Computed values

- trimethylsilylated α-cristobalite SiO2(101) (2.4 OSiMe3/nm², 2.4 OH/nm²), F atom (bonded to Si of the surface) of reacted NF3 (split into CH3F2N (with CH3 from the slab, with no bond to the surface) and F (on Si)), θ = 0.61 nm⁻²: HSE06 ΔSCF on r2SCAN+rVV10 geometries (remark: its lab check passed, but had no case like this; one of several forms of this termination; other products may be lower) EB(F 1s) (adsorbate-free surface E_vac = 0, calibrated to one experimental line) 690.92 eV
- Cl_S in free-standing monolayer 2H-MoS2 under 4% biaxial tensile strain: HSE06 charge state with the lowest formation energy at midgap EF 1 e, most positive stable charge state 1 e, most negative stable charge state 0.00 e